First-principles data

crystal; symmetry; case; theory; result
LiWOF4; P4/n; temperature: 300; DFT-HSE06; "Γ_4ph/Γ_total of heat-carrying modes (300 K, BTE, HSE06) 39.5 %; phonon mean-free-path at a normalised accumulated thermal conductivity of 0.5 at 300 K (Peierls–Boltzmann equation, HSE06) 3.2 nm"
CuNb2O6; I222; temperature: 300; DFT-HSE06; "Γ_4ph/Γ_total of heat-carrying modes (300 K, BTE, HSE06) 8.1 %; phonon mean-free-path at a normalised accumulated thermal conductivity of 0.5 at 300 K (Peierls–Boltzmann equation, HSE06) 19.6 nm"
VO (vanadium(II) oxide); #59; temperature: 300; DFT-HSE06; "Γ_4ph/Γ_total of heat-carrying modes (300 K, BTE, HSE06) 6.0 %; phonon mean-free-path at a normalised accumulated thermal conductivity of 0.5 at 300 K (Peierls–Boltzmann equation, HSE06) 65.0 nm"
Fe1 Ir1 Sb5 Te1; #12; temperature: 300, grain: 50; DFT-HSE06; "Γ_4ph/Γ_total of heat-carrying modes (300 K, BTE, HSE06) 2.5 %; phonon mean-free-path at a normalised accumulated thermal conductivity of 0.5 at 300 K (Peierls–Boltzmann equation, HSE06) 210.9 nm; bulk-normalised phonon thermal conductivity κph/κph,bulk at grain size d = 50 nm and T = 300 K (HSE06) 27 %"
O'3-NaNiO2; C2/m; temperature: 300; DFT-HSE06; "Γ_4ph/Γ_total of heat-carrying modes (300 K, BTE, HSE06) 9.6 %; phonon mean-free-path at a normalised accumulated thermal conductivity of 0.5 at 300 K (Peierls–Boltzmann equation, HSE06) 18.1 nm"
LaCu2O4; C2/m; temperature: 300; DFT-HSE06; "Γ_4ph/Γ_total of heat-carrying modes (300 K, BTE, HSE06) 5.5 %; phonon mean-free-path at a normalised accumulated thermal conductivity of 0.5 at 300 K (Peierls–Boltzmann equation, HSE06) 18.9 nm"
Ni(BrO₃)₂ (nickel(II) bromate); #14; temperature: 300; DFT-HSE06; "Γ_4ph/Γ_total of heat-carrying modes (300 K, BTE, HSE06) 17.0 %; phonon mean-free-path at a normalised accumulated thermal conductivity of 0.5 at 300 K (Peierls–Boltzmann equation, HSE06) 16.6 nm"
Ga5Al7O16; R3m; temperature: 300; DFT-HSE06; "Γ_4ph/Γ_total of heat-carrying modes (300 K, BTE, HSE06) 7.5 %; phonon mean-free-path at a normalised accumulated thermal conductivity of 0.5 at 300 K (Peierls–Boltzmann equation, HSE06) 21.7 nm"
BeCr2S4; Fd-3m; temperature: 300; DFT-HSE06; "Γ_4ph/Γ_total of heat-carrying modes (300 K, BTE, HSE06) 6.2 %; phonon mean-free-path at a normalised accumulated thermal conductivity of 0.5 at 300 K (Peierls–Boltzmann equation, HSE06) 229.4 nm"
Na2 Ni1 O4 Pb1; #15; temperature: 300; DFT-HSE06; "Γ_4ph/Γ_total of heat-carrying modes (300 K, BTE, HSE06) 14.5 %; phonon mean-free-path at a normalised accumulated thermal conductivity of 0.5 at 300 K (Peierls–Boltzmann equation, HSE06) 33.6 nm"
O6 Ta1 V2; #76; temperature: 300; DFT-HSE06; "Γ_4ph/Γ_total of heat-carrying modes (300 K, BTE, HSE06) 6.4 %; phonon mean-free-path at a normalised accumulated thermal conductivity of 0.5 at 300 K (Peierls–Boltzmann equation, HSE06) 25.9 nm"
Al1 B2 O6 V1; #148; temperature: 300, grain: 20; DFT-HSE06; "Γ_4ph/Γ_total of heat-carrying modes (300 K, BTE, HSE06) 2.6 %; phonon mean-free-path at a normalised accumulated thermal conductivity of 0.5 at 300 K (Peierls–Boltzmann equation, HSE06) 46.5 nm"
Cs4 Fe1 O6 Ru1; #5; temperature: 300; DFT-HSE06; "Γ_4ph/Γ_total of heat-carrying modes (300 K, BTE, HSE06) 22.8 %; phonon mean-free-path at a normalised accumulated thermal conductivity of 0.5 at 300 K (Peierls–Boltzmann equation, HSE06) 1.3 nm"
Ag1 Fe1 Ge2 O6; #15; temperature: 300; DFT-HSE06; "Γ_4ph/Γ_total of heat-carrying modes (300 K, BTE, HSE06) 18.2 %; phonon mean-free-path at a normalised accumulated thermal conductivity of 0.5 at 300 K (Peierls–Boltzmann equation, HSE06) 6.8 nm"
Zr6Ta2O17; Ima2; temperature: 300; DFT-HSE06; "Γ_4ph/Γ_total of heat-carrying modes (300 K, BTE, HSE06) 4.4 %; phonon mean-free-path at a normalised accumulated thermal conductivity of 0.5 at 300 K (Peierls–Boltzmann equation, HSE06) 14.4 nm"
Ba2 Cu1 O6 W1; #36; temperature: 300; DFT-HSE06; "Γ_4ph/Γ_total of heat-carrying modes (300 K, BTE, HSE06) 7.4 %; phonon mean-free-path at a normalised accumulated thermal conductivity of 0.5 at 300 K (Peierls–Boltzmann equation, HSE06) 14.1 nm"
Mg3 Ni1 O4; #221; temperature: 300; DFT-HSE06; "Γ_4ph/Γ_total of heat-carrying modes (300 K, BTE, HSE06) 6.2 %; phonon mean-free-path at a normalised accumulated thermal conductivity of 0.5 at 300 K (Peierls–Boltzmann equation, HSE06) 203.6 nm"
NiMn(BO3)2; R-3; temperature: 300; DFT-HSE06; "Γ_4ph/Γ_total of heat-carrying modes (300 K, BTE, HSE06) 4.2 %; phonon mean-free-path at a normalised accumulated thermal conductivity of 0.5 at 300 K (Peierls–Boltzmann equation, HSE06) 56.8 nm"
Ge2 Ni1 O5; #146; temperature: 300; DFT-HSE06; "Γ_4ph/Γ_total of heat-carrying modes (300 K, BTE, HSE06) 20.9 %; phonon mean-free-path at a normalised accumulated thermal conductivity of 0.5 at 300 K (Peierls–Boltzmann equation, HSE06) 76.6 nm"
Ni1 O3 Pd2; #66; temperature: 300; DFT-HSE06; "Γ_4ph/Γ_total of heat-carrying modes (300 K, BTE, HSE06) 14.8 %; phonon mean-free-path at a normalised accumulated thermal conductivity of 0.5 at 300 K (Peierls–Boltzmann equation, HSE06) 181.0 nm; HSE06 gain in phonon thermal conductivity at 300 K on removing isotope scattering 7.6 %"
Fe1 Pt1 Sb6; #12; temperature: 300, grain: 50; DFT-HSE06; "Γ_4ph/Γ_total of heat-carrying modes (300 K, BTE, HSE06) 2.7 %; phonon mean-free-path at a normalised accumulated thermal conductivity of 0.5 at 300 K (Peierls–Boltzmann equation, HSE06) 245.6 nm; bulk-normalised phonon thermal conductivity κph/κph,bulk at grain size d = 50 nm and T = 300 K (HSE06) 26 %"
Mg1 O2 V1; #166; temperature: 300; DFT-HSE06; "Γ_4ph/Γ_total of heat-carrying modes (300 K, BTE, HSE06) 8.3 %; phonon mean-free-path at a normalised accumulated thermal conductivity of 0.5 at 300 K (Peierls–Boltzmann equation, HSE06) 35.4 nm; HSE06 gain in phonon thermal conductivity at 300 K on removing isotope scattering 4.7 %"
cubic perovskite strontium manganese trioxide; -; temperature: 300; DFT-HSE06; "Γ_4ph/Γ_total of heat-carrying modes (300 K, BTE, HSE06) 10.2 %; phonon mean-free-path at a normalised accumulated thermal conductivity of 0.5 at 300 K (Peierls–Boltzmann equation, HSE06) 5.6 nm"
Ba7 Mn6 O20 Pb1; #8; temperature: 300; DFT-HSE06; "Γ_4ph/Γ_total of heat-carrying modes (300 K, BTE, HSE06) 14.9 %; phonon mean-free-path at a normalised accumulated thermal conductivity of 0.5 at 300 K (Peierls–Boltzmann equation, HSE06) 4.7 nm"